DFT results

single niobium atom on the (100) face of silver; transition-state theory on PBEsol with r2SCAN+rVV10's prefactor (remark: the same calculation in r2SCAN+rVV10 missed its lab check on barriers; the prefactor is assumed, and may be tenfold off); site-exchange rate per path with a top-layer atom, 25 °C: 7200 s⁻¹; site-exchange rate per path with a top-layer atom, 100 °C: 380000 s⁻¹; site-exchange rate per path with a top-layer atom, 250 °C: 3.6e+07 s⁻¹; site-exchange rate per path with a top-layer atom, 400 °C: 4.4e+08 s⁻¹
antipolar o-ZrO2 (Pbca) with 6.25% Ga cation substitution compensated by 1.56% vacancies on the O sublattice, εxx = εyy = +1% referred to the polar phase's (111) plane, this phase's own lowest-energy orientation, one SQS realization, Zr30Ga2O63; HSE06 on r2SCAN+rVV10 geometries (remark: not checked against measurements); E_HOMO − E_HOMO(polar Pca2_1 film), anion-aligned: -0.05 eV; anion-aligned conduction band edge, with the polar Pca21 film's conduction band edge as zero: 0.13 eV
isolated Nb adatom on the clean p(2×2) buckled-dimer Si(100) surface; HSE06+D3(BJ)//r2SCAN+rVV10 (remark: the same calculation in r2SCAN+rVV10 missed its lab check on metal adatoms; D3's coefficients switch near this geometry); energy change on adsorbing an isolated atom on the surface (negative if bound): -5.534 eV
polar o-phase (Pca21) Hf0.5Zr0.5O2 (010) film with 2 layers of metal ions and vacuum on both sides, Ps along c, interleaved Hf and Zr atomic layers, double-sided H2O adsorption, 2 per side per 27 Å² cell; r2SCAN+rVV10 (remark: not checked against measurements); surface relaxation of the metal-layer spacing d_1,2 compared with the bulk crystal (first layer outermost, mean of both surfaces): -1.7 %
AlAs (F-43m) with Ge on 1.56% of the Al sites (3.4×10²⁰ cm⁻³), periodic array of neutral dopants, at the undoped r2SCAN lattice, no spin-orbit coupling; LAK on r2SCAN geometries (remark: not checked against measurements); theoretical majority-channel Ge s gap-level centroid, E − E_VBM: 1.85 eV; theoretical bottom of the majority-spin Ge s level in the gap above the valence band edge: 1.58 eV; theoretical top of the majority-spin Ge s level in the gap above the valence band edge: 1.92 eV; filling of the majority-spin Ge s level in the gap: 98 %; fraction of the majority-spin Ge s in-gap state localized on Ge: 30 %
single quintuple layer of Al2SeTe2 in the α-In2Se3 type with Se-Al-Te-Al-Te atomic sheets from the bottom, reversed form, fourfold metal above, in the cell of the polar form with fourfold metal below; HSE06 on r2SCAN+rVV10 geometries (remark: not checked against measurements); theoretical band gap: 1.56 eV
decomposition of surface-bound Ir(CH2CHCH2)(CO)3 to surface-bound Ir(CH2CCH2)(CO)3 and H on Ir(211) with 7.7 coadsorbed NH per nm², simulation cell of 1.82 nm² in the surface plane; RPBE//rev-vdW-DF2 (remark: the barrier may be far too high, as the path may not begin at the reactant's lowest pose); ETS relative to the gas-phase reactant: 0.23 eV; TS energy shift, covered minus clean surface, gas-referenced: 1.91 eV
zinc-blende SiGe (F-43m), Sn on Ge's site next to a vacancy of Si, an ordered alloy, charge 0, spin 1, about C3v symmetry, nucleus: Si with 4 Ge at 2.39 to 2.41 Å, 2.4 Å from the atom with the most spin, mean of 6 alike; PBEsol on HSE06 geometries (remark: the ground state is unsure; probably depends on the cell's size; the isotropic part lacks core polarization); isotropic part of the ²⁹Si hyperfine tensor: -4.30 MHz; anisotropic ²⁹Si hyperfine constant b (A∥ = a + 2b): -2.03 MHz